Q: What does r2SCAN meta-GGA give for the oxygen vacancy complexed with 2 F in the vicinity of the interface of amorphous Al2O3 with bixbyite-type In2O3(001) (0.1 Å into the amorphous Al2O3 from interface 1) (remark: one site in one model; a nearby site is lower; a lower state of another sort isn't counted; a lower structure may be missing; not checked against measurements)?
A: The binding energy (positive if bound) relative to 2 separate atoms of interstitial F 5.2 Å into the amorphous Al2O3 (Fermi level at the VBM of bixbyite In2O3) is 1.90 eV, the binding energy (positive if bound) relative to 2 separate atoms of interstitial F 5.2 Å into the amorphous Al2O3 (Fermi level at mid-gap of bixbyite In2O3) is 1.90 eV and the binding energy (positive if bound) relative to 2 separate atoms of interstitial F 5.2 Å into the amorphous Al2O3 (Fermi level at the CBM of bixbyite In2O3) is 1.90 eV.

Task: estimate the r2SCAN meta-GGA result for an O vacancy with added 2 F near the interface of Al2O3 on Al0.25Ga0.75N(0001) (1.1 Å into the amorphous Al2O3 from interface 2, the N face, (000-1), of Al0.25Ga0.75N against Al2O3) (remark: one site in one model; a nearby site is lower; a lower state of another sort isn't counted; a lower structure may be missing; not checked against measurements).
Answer: binding energy (positive if bound) relative to 2 separate atoms of interstitial F 5.2 Å into the amorphous Al2O3 (Fermi level at the VBM of Al0.25Ga0.75N) 3.55 eV